Ba₂O₆PbZr [P4/mmm], under biaxial strain of -3% in the (001) plane by PET-OMAD-S+D3(BJ) (machine-learned potential) => volume 14.2 Å³/atom
CNTiV [P4/mmm] by PW91 => density of states within about 0.2 eV of the Fermi level 0.539 states/eV per atom, mean Fermi velocity 4.861 10⁵ m/s
SbZn3 [Pm-3m] by r²SCAN+rVV10 => volume 18.0 Å³/atom
GaAlSb2 [P3m1] by RPBE => volume 30.9 Å³/atom
BiBr₃Mg₂Pb [P4/mmm] by PET-OMat-S (machine-learned potential) => shear modulus (Hill average) 16.19 GPa, Young's modulus (Hill average) 41.36 GPa, elastic constant C11 78.45 GPa, elastic constant C12 16.43 GPa, elastic constant C13 12.25 GPa, elastic constant C33 48.19 GPa
AgLaOS [P3m1] by DFT (PBEsol) (remark: without LO-TO splitting) => highest zone-center phonon 278 cm-1
Mg₂Pb [P-3m1] by PET-MAD-S 1.6 (machine-learned potential) => lowest optical phonon at the zone centre (negative if imaginary) 63.06 cm⁻¹
Au₂Cd₂O₅ [P-3m1] by PBE+D3(BJ) => lattice constant a 3.419 Å, lattice constant c 11.54 Å, density 9.932 g/cm³, mean distance to the nearest neighbour 2.257 Å
Pb2ZnTe3 [I4/mmm] by PET-MAD-S 1.6 (machine-learned potential) (remark: without LO-TO splitting) => highest zone-center phonon 158 cm-1
AlCr₂GaO₆ [R3] by PW91 (remark: not the ground state; doubtful) => hole mass (harmonic mean over directions) 5.271 m_e
GeO₈SiW₂ [Cmm2] by DFT (PBEsol) => density 8.404 g/cm³, mean distance to the nearest neighbour 1.851 Å, lattice constant a 6.190 Å, lattice constant b 6.207 Å, lattice constant c 6.134 Å, mean distance from the W site to its 6 nearest neighbours 2.012 Å
O₃SrZr [Amm2], at a pressure of 1.5 GPa by DFT (PBEsol) => lattice constant a 4.103 Å, lattice constant b 5.805 Å, lattice constant c 5.858 Å, density 5.400 g/cm³, mean distance to the nearest neighbour 2.145 Å, mean distance from the Sr site to its 5 nearest neighbours 2.720 Å [experimental value: O3SrZr (Pnma) at ambient pressure: density = 5.48 g/cm³]